Calculated properties

SevenNet-0 (machine-learned potential) run on InGaPSb in Pmm2 finished: formation energy per atom = -0.16 eV atom⁻¹
r2SCAN meta-GGA run on barium copper zirconium oxide (BaCuZrO4) in #107 (remark: doubtful: it includes the strain energy of another functional's geometry) finished: formation energy per atom = -2.52 eV atom⁻¹
PET-OMAD-S (machine-learned potential) run on Al2B3N5 in #160 finished: formation energy per atom = -1.09 eV atom⁻¹
GGA-PBEsol run on K8SeO3 in Pm-3m (remark: doubtful: it includes the strain energy of another functional's geometry) finished: formation energy per atom = -0.99 eV atom⁻¹
rSCAN run on Cd2SeTe in #123 (remark: doubtful: it includes the strain energy of another functional's geometry) finished: formation energy per atom = -0.47 eV atom⁻¹
DFT-LDA run on Al2BInSb4 in #160 finished: formation energy per atom = 0.17 eV atom⁻¹
GGA-PBE run on cesium copper aluminum bromide (Cs2CuAlBr6) in #225 finished: formation energy per atom = -1.25 eV atom⁻¹
GGA-PBE run on aluminum diboride in #191 finished: formation energy per atom = -0.04 eV atom⁻¹; vs experimental value: formation enthalpy = -67 kJ/mol (hexagonal)
PET-MAD-S 1.6 (machine-learned potential) run on hafnium tantalum silicide (HfTaSi2) in #47 finished: formation energy per atom = -0.30 eV atom⁻¹
r2SCAN+rVV10 run on cubic zirconium nitride (remark: doubtful: it includes the strain energy of another functional's geometry) finished: formation energy per atom = -2.07 eV atom⁻¹; vs experimental value: formation enthalpy = -365.5 kJ/mol, or -1.894 eV/atom (298 K)
WC run on strontium lanthanum copper oxide (SrLaCuO4) in #63 (remark: doubtful: it includes the strain energy of another functional's geometry) finished: formation energy per atom = -2.31 eV atom⁻¹
GGA-PBE run on barium aluminum hafnium oxide (BaAl2HfO6) in #123 finished: formation energy per atom = -2.81 eV atom⁻¹
PET-OMAD-S (machine-learned potential) run on Bi2InS6Sb, sheet finished: formation energy per atom = -0.39 eV atom⁻¹
GGA-PBE run on SSe2Sn3 in #164 finished: formation energy per atom = -0.42 eV atom⁻¹
GGA-PBE run on Mg2Tb3Nd5Ni2 in F-43m finished: formation energy per atom = -0.18 eV atom⁻¹
MACE-MPA-0 (machine-learned potential) run on MnRh6Co in P-6m2 finished: formation energy per atom = -0.03 eV atom⁻¹
GGA-PBE run on alpha-NaS in P-62m finished: formation energy per atom = -0.83 eV atom⁻¹; vs experimental value: formation enthalpy = -94.9 kcal/mol for Na2S2 (298 K)
rev-vdW-DF2 run on Cl6CsRbScTl in #216 finished: formation energy per atom = -2.08 eV atom⁻¹
GGA-PBE run on HfN4O4TiW2 in #8 finished: formation energy per atom = -1.72 eV atom⁻¹
PBE+U run on barium titanium chromium oxide (Ba5Ti4CrO15) in #65 finished: formation energy per atom = -3.32 eV atom⁻¹
GGA-PBE run on calcium ruthenium trioxide in #74 (remark: doubtful: it includes the strain energy of another functional's geometry) finished: formation energy per atom = -1.89 eV atom⁻¹
MACE-MPA-0 (machine-learned potential) run on magnesium copper oxide (MgCu2O3) in #36 finished: formation energy per atom = -1.25 eV atom⁻¹
revPBE run on AuB3Sb3 in Pm (remark: doubtful: it includes the strain energy of another functional's geometry) finished: formation energy per atom = 0.57 eV atom⁻¹
r2SCAN meta-GGA run on NiCu8Al3 in I-4m2 (remark: doubtful: it includes the strain energy of another functional's geometry) finished: formation energy per atom = -0.23 eV atom⁻¹
PET-OMAD-S (machine-learned potential) run on calcium zinc hydride (Ca2ZnH6) in #139 finished: formation energy per atom = -0.40 eV atom⁻¹
DFT-LDA run on VCo2Si in Fm-3m (remark: doubtful: it includes the strain energy of another functional's geometry) finished: formation energy per atom = -0.46 eV atom⁻¹
r2SCAN meta-GGA run on tetragonal calcium titanate in #140 (remark: doubtful: it includes the strain energy of another functional's geometry) finished: formation energy per atom = -3.45 eV atom⁻¹; vs experimental value: CaTiO3 (perovskite, Pnma): formation enthalpy = -1658.5 kJ/mol (298 K)
PBE+D3(BJ) run on GaAl3As3Sb in Ima2 finished: formation energy per atom = -0.30 eV atom⁻¹
MACE-MPA-0 (machine-learned potential) run on Mn2SSe in P3m1 finished: formation energy per atom = -0.46 eV atom⁻¹
SevenNet-l3i5 (machine-learned potential) run on B3GaN3P in #25 (remark: doubtful: it includes the strain energy of another functional's geometry) finished: formation energy per atom = -0.38 eV atom⁻¹
SCAN run on CHfMoN in #160 (remark: doubtful: it includes the strain energy of another functional's geometry) finished: formation energy per atom = -0.86 eV atom⁻¹
PBE+D3(BJ) run on zinc sulfide in #156 (remark: doubtful: it includes the strain energy of another functional's geometry) finished: formation energy per atom = -0.88 eV atom⁻¹; vs experimental value: ZnS (zincblende, F-43m): formation enthalpy = -1.068 eV/atom (298.15 K)